Computed values

[r2SCAN+rVV10] freestanding HfO2 membrane with (010) faces and 8 cation layers, derived from the centrosymmetric Pbcn polymorph, indexed on a 4.9 × 5.7 × 5.2 Å cell, bare (remark: not checked against measurements): mean bond length in cation layer 1 (counted from the surface, mean of both faces) = 2.037 Å, mean bond length in cation layer 2 (counted from the surface, mean of both faces) = 2.080 Å, mean bond length in cation layer 3 (counted from the surface, mean of both faces) = 2.081 Å, mean bond length in cation layer 4 (counted from the surface, mean of both faces) = 2.081 Å
[r2SCAN+rVV10] vacuum-separated ZrO2 (001) slab containing 2 cation planes and constructed from the antipolar orthorhombic structure (space group Pbca), indexed on a 10.1 × 5.3 × 5.1 Å cell, bare (remark: not checked against measurements; the film left that phase as it relaxed, and what it became depends on the search): mean bond length in cation layer 1 (counted from the surface, mean of both faces) = 2.037 Å
[r2SCAN+rVV10] a free-standing (10-10) film of 12 cation layers cut from α (corundum, R-3c) Al2O3, indexed on a 4.8 × 4.8 × 13.0 Å cell, with 3 HCl taken up on each face per 62 Å² cell (remark: not checked against measurements): mean bond length in cation layer 1 (counted from the surface, mean of both faces) = 1.906 Å, mean bond length in cation layer 2 (counted from the surface, mean of both faces) = 1.892 Å, mean bond length in cation layer 3 (counted from the surface, mean of both faces) = 1.895 Å, mean bond length in cation layer 4 (counted from the surface, mean of both faces) = 1.898 Å, mean bond length in cation layer 5 (counted from the surface, mean of both faces) = 1.900 Å, mean bond length in cation layer 6 (counted from the surface, mean of both faces) = 1.898 Å
[r2SCAN+rVV10] freestanding Hf0.5Zr0.5O2 membrane with (001) faces and 8 cation layers, derived from the tetragonal P42/nmc polymorph, indexed on a 3.6 × 3.6 × 5.2 Å cell, Hf and Zr in alternate planes, bare (remark: not checked against measurements): mean bond length in cation layer 1 (counted from the surface, mean of both faces) = 2.049 Å, mean bond length in cation layer 2 (counted from the surface, mean of both faces) = 2.112 Å, mean bond length in cation layer 3 (counted from the surface, mean of both faces) = 2.135 Å, mean bond length in cation layer 4 (counted from the surface, mean of both faces) = 2.142 Å
[r2SCAN+rVV10] free-standing (110)-cut membrane of rutile-structured TiO2 (P42/mnm) comprising 4 cationic layers, 2×1 cell, with 2 NH3 taken up on each face per 38 Å² cell (remark: not checked against measurements): mean bond length in cation layer 1 (counted from the surface, mean of both faces) = 1.936 Å, mean bond length in cation layer 2 (counted from the surface, mean of both faces) = 1.945 Å
[r2SCAN+rVV10] substrate-free film of 6 cation layers cut parallel to (0001) from a wurtzite-type AlN crystal (P63mc), bare (remark: not checked against measurements; it may have no barrier to the lower form; only metastable): mean bond length in cation layer 1 (counted from the polarization's positive face) = 1.864 Å, mean bond length in cation layer 2 (counted from the polarization's positive face) = 1.877 Å, mean bond length in cation layer 3 (counted from the polarization's positive face) = 1.875 Å, mean bond length in cation layer 4 (counted from the polarization's positive face) = 1.875 Å, mean bond length in cation layer 5 (counted from the polarization's positive face) = 1.867 Å, mean bond length in cation layer 6 (counted from the polarization's positive face) = 1.841 Å
[r2SCAN+rVV10] a free-standing (0001) film of 4 cation layers cut from α (corundum, R-3c) Ga2O3, indexed on a 5.0 × 5.0 × 13.4 Å cell, bare (remark: not checked against measurements): mean bond length in cation layer 1 (counted from the surface, mean of both faces) = 1.889 Å, mean bond length in cation layer 2 (counted from the surface, mean of both faces) = 1.993 Å